- La8GeP3Te4 (space group R-3m), I substituting for Te (site 1 of 2), 1 in 8: r2SCAN-L density of states within about 0.4 eV of the Fermi level 0.423 states/eV per atom
- FePtCu2 (space group I-4m2), Pd substituting for Pt, 1 in 8: r2SCAN+rVV10 density of states within about 0.4 eV of the Fermi level 0.564 states/eV per atom, spin polarisation near the Fermi level -56.19 %, net spin moment of the cell 29.33 μB, largest spin moment on one atom 3.345 μB
- ScRh2Sn (space group #123): r²SCAN density of states within about 0.4 eV of the Fermi level 0.548 states/eV per atom, shear modulus (Hill average) 61.14 GPa, Young's modulus (Hill average) 163.5 GPa, elastic constant C11 229.8 GPa, elastic constant C12 136.5 GPa, elastic constant C13 138.8 GPa
- Pd8Cd3Ga (space group #1): r²SCAN density of states within about 0.4 eV of the Fermi level 0.344 states/eV per atom, energy of mixing from Pd2Cd and Pd2Ga in the C2/m structure 1.726 meV/atom